| Compound | Symmetry | Functional | Remark | E_f [eV per atom] |
|---|---|---|---|---|
| AgSn | P3m1 | r²SCAN | - | 0.19 |
| In4PAs2Sb | Amm2 | PET-OMat-S+D3(BJ) (machine-learned potential) | - | -0.11 |
| H2HfTeO6 | R-3 | PBE | - | -1.49 |
| TiNbO4 | Cmmm | LAK | doubtful: it includes the strain energy of another functional's geometry | -3.04 |
| BaAgAs | P63/mmc | r²SCAN | - | -0.95 |
| ordered GeS0.25Se1.75 | C2 | SevenNet-l3i5 (machine-learned potential) | - | -0.27 |
| Y2Ni3PCl | R3m | LDA | doubtful: it includes the strain energy of another functional's geometry | -0.69 |
| MgGa2Sb2 | R-3m | PBE | - | -0.14 |